r²SCAN predicts that ZrSc2Sn (P4/mmm) has a bulk elastic modulus of 80 GPa.
SG4 gives Mg2AgPd3Zn2 (Fmmm) a bulk elastic modulus of 122 GPa.
MACE-MPA-0 (machine-learned potential) predicts that K4AuCuAs2 (C2/m) has a bulk elastic modulus of 22 GPa.
SevenNet-0 (machine-learned potential) gives La4CoBiSb (Amm2) a bulk elastic modulus of 51 GPa.
GGA-PBEsol gives Cu2Al2S3Te (C2) a bulk elastic modulus of 80 GPa.
PET-MAD-S 1.6 (machine-learned potential) predicts that Cs2TlSb (Imm2) has a bulk elastic modulus of 13 GPa.
PET-MAD-S 1.6+D3(BJ) (machine-learned potential) predicts that Hf5S8Se2 (C2/m) has a bulk elastic modulus of 35 GPa.
PET-OMat-S (machine-learned potential) predicts that Fe2Al (I4/mmm) has a bulk elastic modulus of 118 GPa.
GGA-PBEsol predicts that Hf4NiSi (P4/mcc) has a bulk elastic modulus of 144 GPa.
PET-MAD-S 1.6 (machine-learned potential) gives CuInSTe (Cc) a bulk elastic modulus of 57 GPa.
PET-OMat-S (machine-learned potential) predicts that Cu4Rh2Al9 (R3) has a bulk elastic modulus of 114 GPa.
r²SCAN gives HfTi3Mn2 (P4/mmm) a bulk elastic modulus of 145 GPa.